Compound, Symmetry, System, Method, Remark, Result
an extra Rh atom in hydrogenated amorphous carbon (a-C:H) with 36% H, -, "charge 0, mean over cells", DFT (r2SCAN), the glass is a bond-switching model, "Bader charge of rhodium (Rh) at the beginning of the diffusion hop 0.32 e; net spin moment at the initial site of the migration path 1 Bohr magnetons; NN distance of Rh (initial state, IS, of the migration path) 2.06 Å; E_strain(IS) of the amorphous host, migration -0.39 eV"
amorphous In-Ga-Zn oxide (In:Ga:Zn = 1:1:2), -, "O atom (bonded to 1 Ga and 2 Zn; 3.17 Å from the defect) at an O vacancy (charge +2; the missing O was bonded to 2 In, 1 Ga and 1 Zn; nearest metals In at 2.3 Å, Zn at 2.5 Å, Ga at 2.8 Å, In at 2.8 Å and Ga at 3.0 Å)", HSE06 on r2SCAN geometries, "such values missed their lab check; a learned potential made the glass; the sign means little, as η is near 1", ¹⁷O quadrupole coupling constant (C_Q) -5.10 MHz
"electron-impact appearance of THF⁺ from gaseous ScCl3(thf), with neutral ScCl3 and 2 e⁻ as co-products", -, thf: tetrahydrofuran, PBE0-D3(BJ)//ωB97X-D3(BJ), not checked against measurements, thermochemical threshold at 0 K 10.67 eV
"m-HfO2 (001) slab in vacuum (P21/c, 6 cation layers)", -, "bare 2×1 supercell of 53 Å² with 1 Y substituting for Hf and 1 interstitial H, dopants in the surface cation layer", LDA on r2SCAN+rVV10 geometries, not checked against measurements, "dissolution energy of bixbyite Y2O3 and H2O in the host, releasing monoclinic HfO2 -1.983 eV per Y; doping-induced shift of the dopant-side vacuum level relative to the far-side vacuum level -0.64 eV"
gaseous InCl(NMe2)2, -, name: chlorobis(dimethylamido)indium, G0W0@ωB97X-D3(BJ)//ωB97X-D3(BJ), not checked against measurements, "ionisation energy of occupied level 8, counted from the highest, degenerate levels grouped 13.5 eV; ionisation energy of occupied level 9, counted from the highest, degenerate levels grouped 13.9 eV; ionisation energy of occupied level 10, counted from the highest, degenerate levels grouped 15.1 eV; ionisation energy of occupied level 11, counted from the highest, degenerate levels grouped 15.4 eV; ionisation energy of occupied level 12, counted from the highest, degenerate levels grouped 15.7 eV; ionisation energy of occupied level 13, counted from the highest, degenerate levels grouped 16.4 eV"
a-Ga-Zn-O (cation ratio Ga:Zn = 1:2), -, "Ga atom (bonded to 4 O at 1.82 to 1.89 Å), quenched structure 3, no defects", DFT (r2SCAN), such values missed their lab check; a learned potential made the glass, ⁷¹Ga C_Q -19.4 MHz; quadrupolar asymmetry 0.41
thermal atomic layer deposition of RhAl on the Al/Rh-terminated RhAl(110) surface with [RhCl(CO)2]2 followed by AlI3 and then H2, -, "doses: 10 Pa for 2 s then 100 Pa for 10 s then 100 Pa for 10 s, with 5 s purges", a mean-field microkinetic model on r2SCAN+rVV10//rev-vdW-DF2 (worse than guessing on published processes), "this model missed its lab check; growth from the precursor alone may be false; the model has no sink for the precursor's carbon, so any that stays limits growth; unlimited, CVD-like growth from an endless supply of gas; the amount may depend on the film's assumed reach", "net GPC (Al, 400 °C) 46 atoms/nm²; net GPC (Rh, 400 °C) 46 atoms/nm²"
reactant complex of the gas-phase oxidative addition Rh(hfac)(CO) + CH3OH → RhH(CH3O)(hfac)(CO), -, singlet; hfac: hexafluoroacetylacetonate, PBE0-D3(BJ)//ωB97X-D3(BJ), not checked against measurements, relative enthalpy ΔH at 298 K (isolated reactants taken as zero) -120.1 kJ/mol
amorphous ZrO2 on amorphous Al2O3, -, O atom (bonded to 2 Al at 1.74 Å and 1 Zr at 2.50 Å; 1.7 Å from the defect's centre; 1.8 Å into the amorphous Al2O3 from the interface) at an O vacancy (charge +2; 3.0 Å into the amorphous Al2O3 from the interface) in a stack, PBEsol ΔSCF on HSE06 geometries, atoms' shifts narrowly missed their lab check; one small model of the interface; includes a wider rearrangement of the stack; includes this model's interface dipole, ΔEB(O 1s) referenced to the average line position inside the a-ZrO2 layer without the defect 0.84 eV; ΔE_init(O 1s) relative to the mean binding energy inside defect-free a-ZrO2 0.00 eV; core-hole screening part of the oxygen 1s XPS peak shift from the mean position inside the defect-free amorphous ZrO2 layer 0.84 eV
Sr-doped antipolar orthorhombic Pbca Hf0.5Zr0.5O2 with 6.25% Sr on the cation sites and 3.12% charge-compensating O vacancies on the O sites, -, "in-plane lattice fixed to the polar phase's (001) plane at -2% biaxial strain, most stable orientation of this phase, one Hf15Zr15Sr2O62 special quasirandom structure", r2SCAN+rVV10, -, average Bader charge per Sr atom 1.60 e; average Bader charge per Hf atom 2.72 e; average Bader charge per Zr atom 2.68 e; average Bader charge per O atom -1.36 e
BAs (F-43m) with 6.25% of the B atoms replaced by Be (2.3×10²¹ cm⁻³), -, "neutral dopants arranged periodically, fixed undoped r2SCAN cell, without spin-orbit interaction", LAK on r2SCAN geometries, not checked against measurements; the Fermi level is uncertain, E_VBM − EF 0.546 eV; conduction band edge energy measured from the Fermi level 2.182 eV
amorphous In-Ga-Zn oxide (In:Ga:Zn = 1:3:6), -, nearest metal to an H on metal at an O vacancy holding one H (charge -1; with two electrons trapped on metals), HSE06 on r2SCAN geometries, such values missed their lab check; a learned potential made the glass; some sites may ionize in a larger cell; some sites include a lasting rearrangement of the glass; most sites are probably less stable than at charge +1, mean absolute ⁶⁷Zn quadrupolar coupling constant C_Q over 16 sites where that atom is Zn 21.0 MHz; smallest absolute ⁶⁷Zn NQCC (C_Q) of 16 sites with Zn in that position 8.7 MHz; maximum magnitude of the ⁶⁷Zn quadrupolar coupling constant C_Q over 16 sites where that atom is Zn 43.9 MHz; standard deviation (1σ) of the magnitude of the ⁶⁷Zn quadrupolar coupling constant C_Q over 16 Zn sites 9.6 MHz
Mo(CO)6 adsorbate on a bare hexagonal La2O3(0001) slab, -, "molecular adsorption, coverage 0.83 nm⁻²", r2SCAN+rVV10, not checked against measurements; a bond of the surface opens, binding energy to the surface (negative if bound) -1.13 eV
4H-SiC, -, "F–Al defect pair (F_i–Al_Si), Si(h) site, total magnetization 1 μ_B (q = -1) and 0 μ_B (q = -2)", HISS + one-dimensional multiphonon theory with HSE06 coupling, "one charge is never the lowest (negative U); the pair isn't bound at some charges; such values missed their lab check badly, and real capture can be far faster", "σn (direct multiphonon, 300 K, q = -1) 2.3e-19 cm²"
oxygen vacancy near the interface of (1-100)-oriented GaN with SiO2, -, "z = 5.4 Å into a-SiO2 (z = 0 at interface 1), bonding neighbors: 2 Si", hybrid DFT (HSE06), one site in one model; this method missed its lab check, "disproportionation energy U_eff for 2 D^q → D^(q+1) + D^(q−1), q = +1 -1.51 eV"
a-Ga-Zn-O (cation ratio Ga:Zn = 1:1), -, "O atom (neighbours Ga at 1.83 Å (which has 4 O), Zn at 1.94 Å (4 O), Zn at 1.99 Å (4 O)), quenched structure 7, no defects", LAK ΔSCF on r2SCAN geometries, not checked against measurements; a learned potential made the glass, ΔBE(O 1s) relative to the O mean in the defect-free film -0.33 eV
"clean Si(001)-2×1, with its top layer of As", -, "neutral Pb atom on Si's site, 2.36 nm² cell", HSE06-D3(BJ)//r2SCAN+rVV10, r2SCAN+rVV10 missed its lab check; includes a rearrangement of the surface, "ΔE_seg (L9 → L3, sub-dimer-row site), <0 favourable 0.40 eV"
a-Al2O3/a-In3GaZn2O8 stack, -, Ga atom (bonded to 5 O at 1.85 to 2.14 Å; 3.0 Å from the defect's centre; 6.2 Å into the amorphous In3GaZn2O8 from the interface) at an O vacancy (charge +2; 6.8 Å into the amorphous In3GaZn2O8 from the interface) in a stack, r2SCAN ΔSCF on HSE06 geometries, atoms' shifts narrowly missed their lab check; one small model of the interface; includes a wider rearrangement of the stack; an unsure alignment, ΔEB(Ga 2p) referenced to the average line position inside the a-In3GaZn2O8 layer without the defect 0.18 eV
amorphous phase of In-Ga-Zn-O with 3:2:1 cation stoichiometry, -, "O atom (bonded to 1 In and 2 Ga; to 2 In and 2 Ga without the defect; 2.85 Å from the defect) at an O vacancy (charge +2; the missing O was bonded to 1 In, 1 Ga and 2 Zn; nearest metals Ga at 2.3 Å, Zn at 2.3 Å, Zn at 2.5 Å, In at 2.6 Å and Zn at 3.1 Å)", DFT (r2SCAN), "not checked against measurements; a learned potential made the glass; without the cell's charged background, about 0.2 eV higher per unit of positive charge; with the core hole its sign may differ", initial-state ΔBE(O 1s) vs. the O mean in the defect-free film 0.44 eV; initial-state O 1s core-level binding energy shift relative to the same atom in the defect-free structure 0.08 eV
the reactant complex of the gas-phase abstraction Co(Me-amd)2 + OH → Co(CH3NC(CH3)NCH2)(Me-amd) + H2O, -, "triplet; Me-amd: N,N'-dimethylacetamidinate", ωB97X-V, -, C–H separation for the bond that undergoes scission in the reaction 1.10 Å; MBO(C–H) for the bond broken during the reaction 0.96; distance between the O and H atoms that become bonded in the reaction 2.89 Å; MBO of the O–H bond that forms in the reaction 0.00
the reaction Ru(C6H6)(chd)* → Ru(cyclo[CH2CHCHCHCHCH])(C6H6)* + H* on Al-terminated RuAl(100) precovered with 6.2 CH3 per nm², -, "1.61 nm² cell, chd: 1,3-cyclohexadiene", RPBE//rev-vdW-DF2, any barrier to entering the layer is left out, transition-state energy referenced to the vapor-phase reactant 1.55 eV
a-In-Zn-O (cation ratio In:Zn = 1:5), -, "O atom (bonded to 2 In and 3 Zn; 3.53 Å from the defect) at interstitial H (charge +1; as a hydroxyl; nearest metals Zn at 2.3 Å, Zn at 2.4 Å, Zn at 2.5 Å, Zn at 2.6 Å and Zn at 3.1 Å)", HSE06 on r2SCAN geometries, "such values missed their lab check; a learned potential made the glass; the sign means little, as η is near 1", ¹⁷O quadrupole coupling constant (C_Q) 1.25 MHz
Ru(acac)2(CO)2* → Ru(acac)2(CO)* + CO* step on ruthenium (10-15) bearing 10.6 adsorbed B atoms per nm², -, "1.69 nm² cell, acac: acetylacetonate", harmonic transition-state theory on optB88-vdW//rev-vdW-DF2, "the same calculation in rev-vdW-DF2 missed its lab check on clean surfaces' barriers; the surface itself rearranges; the search may have missed a lower arrangement of the layer; DFT didn't follow the whole path; may be too fast, as any rise to the separated fragments isn't counted", log10 of the forward rate coefficient in s⁻¹ at 200 °C 5.5; log10 of the forward rate coefficient in s⁻¹ at 300 °C 6.9; log10 of the forward rate coefficient in s⁻¹ at 400 °C 7.9; base-10 logarithm of the reactive sticking coefficient at 300 °C 0.0
unsupported (101) nanosheet comprising 6 cationic layers of t-Hf0.5Zr0.5O2 (P42/nmc), -, "indexed on a 3.6 × 3.6 × 5.2 Å cell, Hf and Zr in alternate planes, bare, doped with 1 Ta for Hf and 1 N for O per 45 Å² cell, dopants in the outermost cation layer", r2SCAN+rVV10, not checked against measurements; the doped film is only metastable, closest Ta···N contact distance 4.18 Å; mean Δ(bond vector) far from dopants 0.04 Å
bare (010)-oriented β-Ga2O3 surface, -, "surface Ga atom (bonded to 4 O, and to Cl of the adsorbate; 0.3 Å below the adsorbate-free surface's top heavy atom) beside intact adsorbed MoO2Cl2, at a coverage of 0.73/nm²", r2SCAN ΔSCF on r2SCAN+rVV10 geometries, "its lab check passed, but had no case like this; the surface is metastable, as it has a lower form; its calibration, in a metal, may not carry over; at best metastable, as a reacted form is lower", "EB(Ga 2p3/2) (adsorbate-free surface E_vac = 0, calibrated to one experimental line) 1123.09 eV"
diamond cubic Si, -, "Cr–Zn defect pair (Cr_i–Zn_Si), lowest-energy configuration for each charge state", DFT (r2SCAN), -, "relaxation volume in charge state 0 7.4 Å^3; lowest (most negative or least positive) strain derivative of the formation energy among defect orientations, (001) biaxial tension, q = 0 -75 meV/%; maximum dE_f/dε over defect orientations for biaxial tensile strain in the (001) plane, charge state 0 -20 meV/%; minimum ∂E_form/∂ε over orientations, uniaxial tension along [110] with lateral relaxation, charge state 0 -46 meV/%; strain derivative of the defect formation energy for uniaxial stress along [110] (tensile strain positive), charge state 0, maximum over defect orientations 15 meV/%"
NiCl2* + H* → NiCl* + HCl* on Al/Ni-terminated NiAl(110) with 12.8 H/nm² precoverage, -, simulation cell of 0.94 nm² in the surface plane, optB88-vdW//rev-vdW-DF2, "the same calculation in rev-vdW-DF2 missed its lab check on clean surfaces' barriers; the layer rearranges into a higher form than its reference, and a lower one may exist", "activation energy Ea (reference: reactants adsorbed separately) 1.05 eV; activation energy of the reverse reaction from the separately adsorbed products 0.18 eV; coverage-induced shift of the transition-state energy from its clean-surface value, both relative to the gas phase -0.10 eV"
ZB GaAs, -, "Li-for-Ga substitution, charge -2, Td symmetry, local vibrational mode: the only one, 3-fold degenerate", DFT (r2SCAN), -, harmonic isotope shift for ⁷Li → ⁶Li substitution at the defect Li site 33.6 cm⁻¹
bixbyite Y2O3 exposing an adsorbate-free (111) plane, -, "surface Y atom (bonded to 5 O, and to 2 O of the adsorbate; 1.1 Å below the adsorbate-free surface's top heavy atom) beside reacted hexafluoroacetylacetone (enol) (split into C5HF6O2 (on Y) and H (on O)), at a coverage of 0.52/nm²", PBEsol ΔSCF on r2SCAN+rVV10 geometries, "its lab check passed, but had no case like this; its calibration, in a metal, may not carry over; other products may be lower; less sure for a transition metal in a compound", "EB(Y 3d5/2) (adsorbate-free surface E_vac = 0, calibrated to one experimental line) 160.96 eV"
a-In-Ga-O (cation ratio In:Ga = 2:1), -, "O atom (bonded to 1 In and 2 Ga; 3.43 Å from the defect) at an O vacancy (charge 0; the missing O was bonded to 2 In and 1 Ga; nearest metals Ga at 1.7 Å, In at 1.9 Å, In at 2.4 Å, In at 3.0 Å and Ga at 3.1 Å)", HSE06 on r2SCAN geometries, such values missed their lab check; a learned potential made the glass, ¹⁷O quadrupole coupling constant (C_Q) 4.49 MHz
Al2Cu, I4/mcm, vacancy–O defect pair (V_Al–O_i), RPBE + defect scattering theory, not checked against measurements, "average residual resistivity per at.% over crystal directions, dilute limit 11.6 μΩ cm per at.%"
bilayer of GaSe-type In2SSe (S-In-In-Se from the bottom) in AbbA CbbC stacking, -, "stacking order: bottom → top, anions: uppercase", rev-vdW-DF2, not checked against measurements, valence band edge Ev relative to the vacuum above the top surface -5.834 eV; conduction band minimum relative to the top vacuum level -4.796 eV